DFT results

According to r2SCAN+U, MgFeInO4 (Imma) has an electrons per atom (filled shells, Fe 3d) of 5.7, a band centre from the valence band top (filled shells, Fe 3d) of -5.25 eV, an electrons per atom (filled shells, In 5s) of 0.5, a band centre from the valence band top (filled shells, In 5s) of -4.79 eV, an electrons per atom (filled shells, In 5p) of 0.7 and a band centre from the valence band top (filled shells, In 5p) of -3.27 eV.
At the DFT-r2SCAN level, LaPtAg (Pmma) shows an electrons per atom (filled shells, Ag 4d) of 9.8 and a band centre from the Fermi level (filled shells, Ag 4d) of -4.86 eV.
According to DFT-r2SCAN, Rh2TaGa (I4/mmm) has an electrons per atom (filled shells, Ga 4p) of 2.4 and a band centre from the Fermi level (filled shells, Ga 4p) of -4.21 eV.
At the DFT-r2SCAN level, ZrPd8Al2 (Immm) shows an electrons per atom (filled shells, Zr 4d) of 2.7, a band centre from the Fermi level (filled shells, Zr 4d) of -3.14 eV, an electrons per atom (filled shells, Pd 4d) of 9.3, a band centre from the Fermi level (filled shells, Pd 4d) of -3.09 eV, an electrons per atom (filled shells, Al 3p) of 2.0 and a band centre from the Fermi level (filled shells, Al 3p) of -3.61 eV.
According to r2SCAN+rVV10, C7H4N2O2Se (P21) has an electrons per atom (filled shells, N 2p) of 2.7, a band centre from the valence band top (filled shells, N 2p) of -4.88 eV, an electrons per atom (filled shells, Se 4p) of 3.7 and a band centre from the valence band top (filled shells, Se 4p) of -3.17 eV.
According to DFT-r2SCAN, Ag4MnGe2S7 (Cc) has an electrons per atom (filled shells, Ge 4p) of 2.2, an electrons per atom (filled shells, S 3p) of 4.8 and a band centre from the valence band top (filled shells, S 3p) of -3.15 eV.
At the DFT-r2SCAN level, Ca4CuAuN2 (Amm2) shows an electrons per atom (filled shells, Cu 3d) of 9.9, a band centre from the Fermi level (filled shells, Cu 3d) of -2.32 eV, an electrons per atom (filled shells, Au 5d) of 9.9, a band centre from the Fermi level (filled shells, Au 5d) of -4.50 eV, an electrons per atom (filled shells, N 2p) of 4.8 and a band centre from the Fermi level (filled shells, N 2p) of -1.47 eV.
At the DFT-r2SCAN level, Ca5GaGe2 (I4/mcm) shows an electrons per atom (filled shells, Ge 4p) of 4.0 and a band centre from the Fermi level (filled shells, Ge 4p) of -1.67 eV.
At the DFT-r2SCAN level, YZrGe4 (Amm2) shows an electrons per atom (filled shells, Y 4d) of 2.2, a band centre from the Fermi level (filled shells, Y 4d) of -2.54 eV, an electrons per atom (filled shells, Zr 4d) of 3.1, a band centre from the Fermi level (filled shells, Zr 4d) of -2.38 eV, an electrons per atom (filled shells, Ge 4s) of 1.4 and a band centre from the Fermi level (filled shells, Ge 4s) of -8.51 eV.
According to DFT-r2SCAN, K9Eu3Si12O32F2 (P-1) has an electrons per atom (filled shells, K 3p) of 6.0, a band centre from the valence band top (filled shells, K 3p) of -11.91 eV, an electrons per atom (filled shells, Eu 5d) of 1.2, a band centre from the valence band top (filled shells, Eu 5d) of -2.99 eV, an electrons per atom (filled shells, Eu 4f) of 6.2 and a band centre from the valence band top (filled shells, Eu 4f) of -0.69 eV.
According to DFT-r2SCAN, ordered SrCu2In0.5Ga1.5 (P-4m2) has an electrons per atom (filled shells, Cu 3d) of 9.7, a band centre from the Fermi level (filled shells, Cu 3d) of -3.15 eV, an electrons per atom (filled shells, In 5s) of 1.3, a band centre from the Fermi level (filled shells, In 5s) of -5.54 eV, an electrons per atom (filled shells, In 5p) of 2.5 and a band centre from the Fermi level (filled shells, In 5p) of -2.66 eV.
According to DFT-r2SCAN, Na2In2B2P4O16(OH)2 (P21/c) has an electrons per atom (filled shells, In 5s) of 0.5, a band centre from the valence band top (filled shells, In 5s) of -5.95 eV, an electrons per atom (filled shells, In 5p) of 0.7, a band centre from the valence band top (filled shells, In 5p) of -4.31 eV, an electrons per atom (filled shells, H 1s) of 0.3 and a band centre from the valence band top (filled shells, H 1s) of -6.26 eV.
At the DFT-r2SCAN level, TlLu(CO3)2 (C2/c) shows an electrons per atom (filled shells, Tl 6s) of 1.9, a band centre from the valence band top (filled shells, Tl 6s) of -2.27 eV, an electrons per atom (filled shells, Tl 6p) of 0.5, a band centre from the valence band top (filled shells, Tl 6p) of -3.28 eV, an electrons per atom (filled shells, Lu 5d) of 1.2 and a band centre from the valence band top (filled shells, Lu 5d) of -4.36 eV.
According to r2SCAN+U, UBrF2 (Cmcm) has an electrons per atom (filled shells, U 6d) of 1.0, a band centre from the valence band top (filled shells, U 6d) of -6.24 eV, an electrons per atom (filled shells, U 5f) of 3.2, a band centre from the valence band top (filled shells, U 5f) of -0.15 eV, an electrons per atom (filled shells, Br 4p) of 5.3 and a band centre from the valence band top (filled shells, Br 4p) of -3.75 eV.
According to r2SCAN+rVV10, Sn2O(C4O4)·H2O (C2/m) has an electrons per atom (filled shells, C 2p) of 2.2, a band centre from the valence band top (filled shells, C 2p) of -6.91 eV, an electrons per atom (filled shells, O 2p) of 4.8 and a band centre from the valence band top (filled shells, O 2p) of -5.14 eV.
At the DFT-r2SCAN level, Rh6CuAl5 (Cmmm) shows an electrons per atom (filled shells, Rh 4d) of 8.5, a band centre from the Fermi level (filled shells, Rh 4d) of -2.96 eV, an electrons per atom (filled shells, Cu 3d) of 9.7, a band centre from the Fermi level (filled shells, Cu 3d) of -2.39 eV, an electrons per atom (filled shells, Al 3p) of 2.0 and a band centre from the Fermi level (filled shells, Al 3p) of -4.30 eV.